compound & space group & method & mean distance d_avg of the 3 nearest atoms from the Cd site [Å] \\
\hline
Cd2BN2Cl & C2/c & r2SCAN & 2.228 \\
PbCdS2 & C2/m & r2SCAN+rVV10 & 2.744 \\